Computed values

Calculations on Al2Te2S (space group Cc, monoclinic) with r2SCAN+rVV10 yield a mass per unit volume of 3.93 g/cm^3, a decomposition energy (negative if stable) of 38 meV atom⁻¹ and an atomisation energy per atom of 3.85 eV per atom.
With r2SCAN+rVV10, we obtain for K2ZnN4 (space group P4/mmm, tetragonal) a mass per unit volume of 2.43 g/cm^3, a decomposition energy (negative if stable) of 157 meV atom⁻¹ and an atomisation energy per atom of 3.32 eV per atom.